Computed values

crystal & system & theory & remark & normal kinetic energy of HCl at 26.8 fs [eV] & normal kinetic energy of HCl at 53.8 fs [eV] & normal kinetic energy of HCl at 83.8 fs [eV] & normal kinetic energy of HCl at 115.3 fs [eV] & normal kinetic energy of HCl at 149.8 fs [eV] & normal kinetic energy of HCl at 187.3 fs [eV] \\
\hline
amorphous SiO$_{2}$ bearing free OH, reconstructed and then loaded with 2.8 HCl per square nanometre & recoil ejection of HCl from the surface, single trajectory, 0.7143 eV kick to the whole HCl along the outward normal, not covalently bound, Cl 1.35 Å below the topmost atom, 1.45 nm² surface cell at 0 K & r2SCAN molecular dynamics & a learned potential made the glass & 0.65 & 0.60 & 0.52 & 0.43 & 0.35 & 0.29 \\